Simulation summary

Task: estimate the hybrid DFT (HSE06) result for Sb substituting for As in Ga2AlPAs2 (Cm) (1 in 10).
Answer: calculated largest Eg near the Fermi energy 1.984 eV and calculated ε(lowest unoccupied) − ε(highest occupied) 1.984 eV

Q: What does DFT-PBEsol give for a neutral Ba vacancy in BaInO3 (Pm-3m) (35-atom cell)?
A: The DOS within ~0.4 eV of EF is 1.030 states/eV per atom.

Task: estimate the DFT-PBEsol result for the I_Po defect in rhombohedral H4La2Po (R-3m) (1 in 4).
Answer: ΔE_sub -0.13 eV

Q: What does DFT (r2SCAN) give for an orthorhombic Pd5Pt4Zn(110) slab (Pmmm) (6.7 Å film)?
A: The DOS within ~0.2 eV of EF is 1.576 states/eV per atom.

Task: estimate the DFT (r2SCAN) result for the Nb_Al[0] defect in monoclinic AlNbO4 (C2/c) (24-atom cell) (remark: doubtful).
Answer: net spin magnetization integrated over the cell 2 μ_B

Task: estimate the optB88-vdW result for cubic AlNi2V (Fm-3m).
Answer: DOS within ~0.4 eV of EF 1.051 states/eV per atom

Q: What does revPBE0 give for Sn substituting for Ga in MgGaAlO4 (C2/m) (1 in 6) (remark: doubtful: the moment doesn't fit the electron count, so bands are partly filled on this k-mesh)?
A: The calculated largest Eg near the Fermi energy is 3.723 eV, the calculated ε(lowest unoccupied) − ε(highest occupied) is 0.000 eV, the net spin magnetization integrated over the cell is 0.750 μ_B and the max. atomic spin moment ms is 0.169 μ_B.

Task: estimate the rev-vdW-DF2 result for the Hf_Y defect in ThSi2-type Si2Y (1 in 10) (remark: doubtful: it includes the strain energy of another functional's geometry).
Answer: ΔE_sub 1.25 eV

Task: estimate the HSEsol result for the v_Zn[0] defect in cubic AgLaZn2 (Fm-3m) (32-atom cell).
Answer: DOS within ~0.4 eV of EF 0.427 states/eV per atom

Task: estimate the hybrid DFT (HSE06) result for the Hg_Zn defect in monoclinic Mg3Pt4Zn (C2/m) (1 in 4).
Answer: ΔE_sub 1.18 eV

Q: What does DFT-PBEsol give for the Bi_Nb defect in tetragonal Br2Cs2I4Nb (I4/mmm) (1 in 4)?
A: The DOS within ~0.4 eV of EF is 0.595 states/eV per atom.

Task: estimate the hybrid DFT (HSE06) result for the (010) surface of CrIr5 (Cmmm) (17.0 Å film).
Answer: DOS within ~0.2 eV of EF 0.609 states/eV per atom, spin polarization ratio near the Fermi energy 25.83 % and max. atomic spin moment ms 2.825 μ_B

Q: What does DFT-PBEsol give for a (110) film of BaPdGa (about 10 Å thick (on the ordered crystal's own axes))?
A: The cell length a is 6.817 angstrom, the b lattice parameter is 9.640 angstrom, the mean NN distance is 2.653 angstrom and the thickness between the outermost atoms is 8.801 angstrom.

Q: What does hybrid DFT (HSE06) give for the Pd_In[0] defect in trigonal CuIn3La3Pd2 (P31m) (27-atom cell)?
A: The DOS within ~0.4 eV of EF is 0.495 states/eV per atom.

Task: estimate the rVV10 result for a sheet of monoclinic HfSbTe4 (C2/m) (1 layer).
Answer: electron work function 5.42 eV

Q: What does hybrid DFT (HSE06) give for a tetragonal Pd4VW(101) slab (P4/mmm) (10.6 Å film)?
A: The magnetization M is 0.42 Bohr magnetons per atom.